Formula  Space group  System  Method  Remark  Result
Ta2N  P-31m  O trapped at a vacancy of Ta, O next to 5 Ta and 2 N  r²SCAN  not checked against measurements  vacancy trapping energy of interstitial oxygen neglecting zero-point energy (positive when trapping is favorable) 1.54 eV; Eb of interstitial O to the vacancy (with ZPE, Eb > 0 for attraction) 1.53 eV
Ni2Al3  P-3m1  O trapped at a vacancy of Al, the lowest of the inequivalent Al sites, O next to 3 Al, one Ni atom moved from its own site to a site of Al  RPBE on rescaled r2SCAN geometries  not checked against measurements; includes the vacancy's move to another kind of site  vacancy trapping energy of interstitial oxygen neglecting zero-point energy (positive when trapping is favorable) 0.68 eV; zero-point-corrected vacancy binding energy E_bind of interstitial O (ZPE from r2SCAN, positive when binding is favorable) 0.68 eV
titanium trialuminide  I4/mmm, No. 139  V_Al–O complex, energetically most favorable Al site, O adjacent to 2 Al and 2 Ti  PBEsol on rescaled r2SCAN geometries  not checked against measurements  vacancy trapping energy of interstitial oxygen neglecting zero-point energy (positive when trapping is favorable) 1.31 eV; zero-point-corrected vacancy binding energy E_bind of interstitial O (ZPE from r2SCAN, positive when binding is favorable) 1.30 eV
purple plague  Fm-3m, No. 225  V_Au–O complex, oxygen with 3 Al in its first coordination shell  PBEsol on rescaled r2SCAN geometries  not checked against measurements  vacancy trapping energy of interstitial oxygen neglecting zero-point energy (positive when trapping is favorable) 1.92 eV; zero-point-corrected vacancy binding energy E_bind of interstitial O (ZPE from r2SCAN, positive when binding is favorable) 1.93 eV